Crystal & Space group & Case & Theory & a-axis lattice constant [Å] & Cell length b [Å] & Lattice constant c [Å] & ρ [g/cm³] & ⟨dNN⟩ [Å] & min. Ni–1NN distance [Å] \\
\hline
orthorhombic Ni3Cu3Sn2 & Amm2 & -1.2% biaxial strain in the (100) plane & DFT-PBE & 4.355 & 5.384 & 9.247 & 9.255 & 2.568 & 2.555 \\